Simulation summary

With LDA, we obtain for AlInGa4N6 in Cm, #8 (remark: doubtful: it includes the strain energy of another functional's geometry) an E_mix (ref. InGa2N3 and AlGa2N3, both Cmc21) of 15.47 meV per atom.